compound  symmetry  system  theory  density of states within about 0.4 eV of the Fermi level [states/eV per atom]
skutterudite LaPt₄Ge₁₂  -  neutral native Ge interstitial, 34-atom supercell  DFT-r2SCAN  0.344
trigonal ZrTa₂Pt₂Se₁₀  P3m1, no. 156  neutral Cu interstitial, 45-atom supercell  r2SCAN+D3(BJ)-ATM  0.218
mitrofanovite Pt₃Te₄  -  Ir atom occupying a Pt lattice site (next to 3 Pt and 3 Te), dopant: Ir, 16.7%  r2SCAN+rVV10  0.363
Ca5Cu2Cd  Fmmm  Al substituting for Cd, 1 in 4  DFT-HSE06  0.551
NbRuPt2  P4/mmm  Cu substituting for Pt, 6.25% Cu  DFT (LDA)  0.565
orthorhombic Ag₅Cu₃  Pmm2, no. 25  -  DFT (LDA)  0.273
rhombohedral Hf₃ZrO  R3̄m, no. 166  -  r2SCAN+SOC  0.682
Ag6Al5  Cm  Pb substituting for Al (next to 4 Ag and 8 Al), 1 in 15  r2SCAN+SOC  0.306